When O on Si's site at the intrinsic stacking fault on (111) in Si in Fd-3m (charge 0, relative to its site in the bulk) is calculated with HSE06 on r2SCAN geometries (VASP) (remark: not checked against measurements), the relative energy of the site with local hexagonal stacking at a distance of 0.4 Å from the middle of the fault is -0.033 eV and the relative energy of the site with local hexagonal stacking at a distance of 2.8 Å from the middle of the fault is 0.023 eV.
We ran transition-state theory on optB88-vdW//r2SCAN+rVV10 on the reaction O-[C3H9Si]* + InMe3 → O-InMe2* + [C3H9Si]Me (InMe3 = trimethylindium) at a full inhibitor layer of (dimethylamino)trimethylsilane (bound by SiMe3(NMe2) + H* → SiC3H9* + C2H7N; 2.8 per nm²) on amorphous SiO<sub>2</sub> surface bearing 4.1 OH groups per nm² (in-plane cell area 1.45 nm², pressure of the gas 10 Pa) (remark: not checked against measurements; one patch of a glass that a learned potential made; the slab has a lower form; with estimated vibrations) and found that its log10 k<sub>fwd</sub> (k<sub>fwd</sub> in s⁻¹, adsorbed reactant) at 250 °C is -11.4.
We ran rev-vdW-DF2 on VCl3 in R-3 (remark: has imaginary modes; open d shells are described poorly without a U; only collinear orders in a small cell were searched) and found that its net magnetisation per formula unit is 2 Bohr magnetons and its site magnetic moment (max.) is 1.86 Bohr magnetons.
When V<sub>5</sub>Si<sub>3</sub> (vanadium silicide) in I4/mcm (r²SCAN geometry) is calculated with LAK, the average Fermi velocity is 2.32 ×10⁵ m/s.
We ran r2SCAN meta-GGA on a Zn atom (bonded to 4 O at 1.91 to 2.19 Å) in amorphous In-Ga-Zn oxide (In:Ga:Zn = 2:1:2) (defect-free, quenched sample 3) (remark: such values missed their lab check; a learned potential made the glass) and found that its zinc-67 quadrupolar coupling C_Q is 33.8 MHz and its asymmetry parameter η of the electric field gradient tensor is 0.72.
When B substituting for C at the Si-core basal-plane 30° Shockley partial in SiC in P6<sub>3</sub>mc (4H polytype, Burgers vector 1/3⟨1-100⟩, line along ⟨11-20⟩, glide plane (0001), core structure: glide set, with its core atoms paired along the line, one defect per 12.3 Å of line) is calculated with r2SCAN meta-GGA, the distance between B and its closest neighboring atom at the core, charge -1 is 1.9 Å, the net atomic charge of B at the dislocation core from Löwdin population analysis, charge state -1 is -1.11 e, the distance of the lowest-energy site from the dislocation core centre, charge state -1 is 2.8 Å and the excess Voronoi cell volume in the defect-free core at its preferred segregation site (charge state -1) is 7.5 %.
We ran HSE06 hybrid DFT on the Si<sub>i</sub> defect in ZnO (zinc oxide) (most stable configuration on the diffusion path) (remark: a rival form or path lies close; not checked against measurements) and found that its ΔV<sub>rel</sub> (q = +4, E<sub>F</sub> = E<sub>V</sub>) is 20.0 Å^3 and its relaxation volume at charge +4, Fermi level at the bottom of the conduction band is 30.3 Å^3.
When a Si dangling bond (backed by three Si, a centre of the Pb family) near the interface of interface between SiO<sub>2</sub> and Si(110) in model 2 (1.2 Å deep in Si, measured from interface 1) is calculated with HSE06 hybrid DFT (remark: one site in one model), the net magnetic moment (spin only) in charge state +1 is 0.00 Bohr magnetons, the nearest-neighbor distance of the Si atom, to Si, charge state +1 is 2.341 Å and the IAO atomic charge of Si for the defect in charge state +1 is 0.13 e.
We ran rev-vdW-DF2 on TiBr(ads) + H(ads) → Ti(ads) + HBr(ads) on Al-terminated Al<sub>3</sub>Ti(110) (remark: this method puts whole depositions too far uphill; the program warned about an electronic state) and found that its reaction energy relative to isolated adsorbed species, without coadsorbate interactions is 2.27 eV.
We ran rev-vdW-DF2 on the reaction CH3F* → CH3* + F* on Rh(111) (remark: not checked against measurements) and found that its reaction energy relative to isolated adsorbed species, without coadsorbate interactions is -0.42 eV.
When gaseous GeS (name: germanium monosulfide) is calculated with ωB97M-V without VV10//ωB97X-D3(BJ) (remark: not checked against measurements), the average static electronic dipole polarizability is 7.72 Å^3.
We ran CCSD(T)//ωB97X-D3(BJ) on the MoCl<sub>3</sub> + I channel of gas-phase MoCl<sub>3</sub>I dissociation (remark: not checked against measurements; some of this molecule's thresholds have a large triples correction) and found that its dissociation energy at 0 K is 2.08 eV.
When a layer of adsorbed C<sub>2</sub>H<sub>5</sub> on the Al-terminated γ-TiAl(110) slab (cell cross-section 1.37 nm^2) is calculated with rev-vdW-DF2 (remark: the surface itself rearranges), the work function at an adsorbate density of 4.4 nm⁻² is 4.32 eV, the average Bader charge per adsorbate at a coverage of 4.4 nm⁻² is -0.75 e, the work function at an adsorbate density of 5.1 nm⁻² is 4.35 eV, the average Bader charge per adsorbate at a coverage of 5.1 nm⁻² is -0.73 e, the work function at an adsorbate density of 5.8 nm⁻² is 4.12 eV and the average Bader charge per adsorbate at a coverage of 5.8 nm⁻² is -0.76 e.
We ran r2SCAN+rVV10 with HSE06 band edges on interstitial Na in h-BN in P63/mmc (remark: a lower state may be missing; a further charge may be stable) and found that its maximum stable charge state is 1 e and its lowest charge state that is stable is 0.00 e.
When an In atom (neighbours O at 2.09, 2.10, 2.11, 2.17 and 2.21 Å; nearest metal Zn at 2.93 Å; 4.61 Å from the defect) at interstitial H (charge 0; as H on metal; nearest metals Zn at 1.7 Å, Zn at 1.8 Å, Zn at 2.9 Å, Zn at 3.2 Å and Zn at 3.2 Å) in amorphous In-Zn-O with In:Zn = 1:5 is calculated with LAK on r2SCAN geometries (remark: a learned potential made the glass; this form is never the stable one in HSE06), the l = 0 component of the spin population in the atom's PAW augmentation sphere is -0.001 electrons, the p-orbital spin population in the atom's PAW sphere is 0.000 electrons and the n<sub>d</sub>↑ − n<sub>d</sub>↓ in the atom's PAW sphere is 0.002 electrons.
We ran a collision-limit estimate on ωB97M(2)//PBE0-D3(BJ) on the gas-phase reaction AsH2(tBu) → AsH2 + tBu (remark: not checked against measurements) and found that its log10 of an upper bound on the high-pressure rate constant in s⁻¹ at 200 °C is -8.0, its log10 of an upper bound on the high-pressure rate constant in s⁻¹ at 300 °C is -3.3 and its log10 of an upper bound on the high-pressure rate constant in s⁻¹ at 400 °C is 0.0.
We ran ωB97M-V/SMD//B3LYP-D4 with no outer waters on [Sb(HO<sub>2</sub>)<sub>2</sub>(OH)<sub>4</sub>]⁻(aq) (octahedral, singlet, ligand bound by 2 O, protonated at O ×2; ligand, in any protonation state: peroxide) and found that its lowest Wiberg bond order from Sb to the ligand's O is 0.48, its highest Wiberg bond order from Sb to the ligand's O is 0.49, its lowest Sb–OH WBI is 0.58 and its largest Sb–O(hydroxo) Wiberg bond index is 0.60.
We ran LAK on r2SCAN geometries on an O atom (bonded to 1 In and 2 Ga; 2.79 Å from the defect) at an O vacancy holding two H (charge +2; as one H on metal and a hydroxyl; the missing O was bonded to 2 Ga and 1 Zn; nearest metals Ga at 1.8 Å, Zn at 1.9 Å, Ga at 2.4 Å, In at 2.8 Å and Zn at 3.6 Å) in melt-quenched amorphous InGaZnO<sub>4</sub> (quench rate 270 K/ps) (remark: such values missed their lab check; a learned potential made the glass; includes a lasting rearrangement of the glass) and found that its ¹⁷O QCC (C_Q) is -3.65 MHz.
We ran HSE06 ΔSCF on r2SCAN geometries on a vacancy of Ge in alpha-quartz GeO2 in P3121 (charge 0, atom: O with 2 Ge at 1.72 to 1.73 Å, 2.5 Å from the defect) (remark: such values missed their lab check) and found that its change in oxygen 1s binding energy from its perfect-crystal value is -0.33 eV.
When the reaction O-H* + Ru(EtCp)2 → O-Ru(EtCp)* + EtCpH (Ru(EtCp)2 = bis(ethylcyclopentadienyl)ruthenium) at a full inhibitor layer of bis(dimethylamino)dimethylsilane (bound by SiMe2(NMe2)2 + H* → SiC4H12N* + C2H7N; 1.7 per nm²) on amorphous HfO<sub>2</sub> surface bearing 6.7 OH groups per nm² (in-plane cell area 1.19 nm², pressure of the gas 10 Pa) is calculated with transition-state theory on optB88-vdW//r2SCAN+rVV10 (remark: not checked against measurements; a surface atom is drawn up, over an unknown barrier; an unconfirmed saddle; one patch of a glass that a learned potential made; the separated products may be too high; with estimated vibrations), the log10 of the net turnover frequency in s⁻¹ at 150 °C, neglecting competing reactions is -32.6, the log10 of the net turnover frequency in s⁻¹ at 250 °C, neglecting competing reactions is -26.7 and the log10 of the net turnover frequency in s⁻¹ at 350 °C, neglecting competing reactions is -22.7.
When the reaction [C4H7O]* + Hf(NMe2)4 → NMe2* + [C4H7O]Hf(NMe2)3* (Hf(NMe2)4 = tetrakis(dimethylamido)hafnium) at a full inhibitor layer of butanal (bound by butanal → C4H7O* + ½ H2; 4.0 per nm²), less one molecule per cell, on W(110) (clean surface) (in-plane cell area 1.48 nm², pressure of the gas 10 Pa) is calculated with transition-state theory on r2SCAN+rVV10 (remark: not checked against measurements; with estimated vibrations), the lg(A/s⁻¹) for the forward reaction of the adsorbed reactant, T = 250 °C is 8.5 and the log10 k<sub>fwd</sub> (k<sub>fwd</sub> in s⁻¹, adsorbed reactant) at 250 °C is -3.5.
We ran r2SCAN on r2SCAN+rVV10 geometries on an N atom (bonded to 2 C and Zr) of intact adsorbed Zr(NEtMe)4 on pristine MgO(100) (at a coverage of 0.71/nm²) and found that its ground-state Bader charge of N is -1.27 e, its net Bader charge of the core-ionized nitrogen atom, core-hole charge included is -1.21 e and its extra electrons in the adsorbate's Bader volumes with the core hole relative to the ground state (overestimate of charge transfer) is 0.16.
We ran transition-state theory on r2SCAN+rVV10 on a single Ir atom adsorbed on the Cu(100) surface at a biaxial tensile strain of 1.5% (remark: not checked against measurements) and found that its jump rate per path along the easiest diffusion direction at 25 °C is 6e-08 s⁻¹, its jump rate per path along the easiest diffusion direction at 100 °C is 0.00055 s⁻¹, its jump rate per path along the easiest diffusion direction at 250 °C is 18 s⁻¹ and its jump rate per path along the easiest diffusion direction at 400 °C is 5700 s⁻¹.
When the reaction H(surface) + HCl(g) → Cl(surface) + H2(g) on Si0.5Ge0.5(100)-(2×1), with one H on each dimer atom, after replacing 0.8 H per nm² by Cl (1.23 nm² cell) is calculated with RPBE//r2SCAN+rVV10 (remark: r2SCAN+rVV10 missed its lab check on metals; one random arrangement of the alloy), the cumulative average reaction energy up to this coverage, starting from zero is -0.66 eV.